Simulation summary

| formula | case | method | remark | result |
|---|---|---|---|---|
| the reaction CCHC(CC)CHCHCC* → CCHCCHCHCC* + C2* on Ru(0001) | - | harmonic transition-state theory on rev-vdW-DF2 | this method missed its lab check on barriers | log10(k_1/s⁻¹), forward step, T = 200 °C -0.2; log10(k_1/s⁻¹), forward step, T = 300 °C 2.2; log10(k_1/s⁻¹), forward step, T = 400 °C 3.8; base-10 logarithm of the per-site reverse rate constant in s⁻¹ at 300 °C and unit coverages 2.8 |
| surface reaction CHCHCHCC(ad) → CHCHCH(ad) + C2(ad) on Si-terminated CoSi2(111) after deposition of 16.1 Si atoms/nm² | lateral cell area: 1.12 nm² | harmonic transition-state theory on r2SCAN+rVV10//rev-vdW-DF2 | the same calculation in rev-vdW-DF2 missed its lab check on clean surfaces' barriers; the surface itself rearranges | log10(k_1/s⁻¹), forward step, T = 200 °C -5.0; log10(k_1/s⁻¹), forward step, T = 300 °C -1.7; log10(k_1/s⁻¹), forward step, T = 400 °C 0.5 |
| the reaction cyclo[C(CH2CH3)CH2CHCHCHCH]* → PhEt* + H* on Mo(111) | PhEt: ethylbenzene | harmonic transition-state theory on RPBE//rev-vdW-DF2 | - | log10(k_1/s⁻¹), forward step, T = 200 °C 9.0; log10(k_1/s⁻¹), forward step, T = 300 °C 9.7; log10(k_1/s⁻¹), forward step, T = 400 °C 10.2; base-10 logarithm of the per-site reverse rate constant in s⁻¹ at 300 °C and unit coverages 5.4 |
| the reaction NH2* + O* → NH* + OH* on Rh(111) | - | harmonic transition-state theory on r2SCAN+rVV10//rev-vdW-DF2 | the same calculation in rev-vdW-DF2 missed its lab check on barriers; the slab's lower magnetic state isn't used | log10 of the forward rate constant in s⁻¹ at 200 °C, per site at unit coverages 0.5; log10 of the forward rate constant in s⁻¹ at 300 °C, per site at unit coverages 2.7; log10 of the forward rate constant in s⁻¹ at 400 °C, per site at unit coverages 4.3; base-10 logarithm of the per-site reverse rate constant in s⁻¹ at 300 °C and unit coverages 1.6 |